At the r2SCAN meta-GGA level, grain-boundary Co in fcc Cu (Σ27 symmetric tilt, (115) plane, [1-10] axis) (substituting for Cu 3.1 Å from the boundary plane, one solute atom per 1.00 nm²) (remark: this method missed its lab check) shows an energy change on moving the solute from a substitutional site in bulk Cu to the segregation site of 0.07 eV. According to RPBE, In at the Cu(111)/TiN(111) coincidence interface with Ti-terminated TiN (one solute atom per 0.66 nm², matched at 4:3 surface cells, rotated by 30°, TiN strained by -2.4% and -2.4%) (remark: not checked against measurements; an idealized interface, with no sites tried inside the TiN) has a solute binding energy at the most stable site relative to a substitutional site in bulk Cu, negative if bound of -0.23 eV.